rhombohedral In₄AlAs₃Sb₂ (No. 160), (0001) biaxial strain, ε = +0.75% by optB88-vdW → calculated band gap 0.00 eV
trigonal titanium manganese telluride (TiMnTe₄) (No. 164) by HSE03 → calculated band gap 0.00 eV
monoclinic SrCa₂PbTeSe₃ (No. 6) by GLLB-SC → mean electron mass 0.35 electron masses
rhombohedral thallium manganese fluoride (TlMnF₆) (No. 148) by DFT (r2SCAN) → density 5.340 g/cm³, mean distance to the nearest neighbour 1.938 Å, lattice constant c 14.28 Å, mean distance from the Mn site to its 6 nearest neighbours 1.903 Å
tetragonal NaLiCdTiO₄ (No. 82), (001) biaxial strain, ε = -1.5% by hybrid DFT (HSE06) → calculated band gap 4.48 eV
W2VSi2Ge (Cmmm) by DFT (r2SCAN) → density 10.63 g/cm³, mean distance to the nearest neighbour 2.509 Å, lattice constant a 3.286 Å, lattice constant b 4.469 Å, lattice constant c 11.64 Å, mean distance from the W site to its 12 nearest neighbours 2.790 Å
monoclinic Ge₅C (No. 4), +3% strain applied along the [010] axis by hybrid DFT (HSE06) → density of states within about 0.4 eV of the Fermi level 0.092 states/eV per atom, energy relative to the unstrained cell 2.837 meV/atom, uniaxial stress, positive in tension 1.927 GPa
monoclinic Ni-Co-Pd compound NiCo₄Pd (No. 10) by PET-OMat-S (machine-learned potential) → energy of formation 0.04 eV per atom
tetragonal gold indium aluminum telluride (AuIn₄AlTe₈) (No. 111) by optB88-vdW → energy of formation -0.31 eV per atom
cubic gold niobium telluride (Au₃NbTe₄) (No. 215) by r2SCAN0 → calculated band gap 2.36 eV
orthorhombic Cu₂MnSiSe₂Te₂ (No. 42) by PET-OMat-S+D3(BJ) (machine-learned potential) → lowest optical phonon at the zone centre (negative if imaginary) 38.04 cm⁻¹
triclinic MgZnSi₂Sb₃P (No. 1), under uniaxial strain of +1.6% in the [001] direction, other dimensions fixed by hybrid DFT (HSE06) → lowest optical phonon at the zone centre (negative if imaginary) 63.89 cm⁻¹
trigonal In₂Se (indium(I) selenide) (No. 164), (11-20) biaxial strain, ε = -1% by DFT (PBEsol) (remark: without LO-TO splitting) → top optical phonon 135 cm⁻¹
tetragonal magnesium cadmium mercury telluride (Mg₂CdHgTe₄) (No. 82) by DFT (r2SCAN) → hole mass (harmonic mean over directions) 0.311 m_e
trigonal Al₈P₄As₃Sb (No. 156), -0.75% strain applied along the [11-20] axis by WC → calculated band gap 0.19 eV
cubic Zr-Mo-Zn compound ZrMoZn₄ (No. 216), (111) biaxial strain, ε = +0.5% by hybrid DFT (HSE06) → density of states within about 0.2 eV of the Fermi level 0.335 states/eV per atom, energy relative to the unstrained cell 0.665 meV/atom, mean in-plane stress, positive in tension 1.373 GPa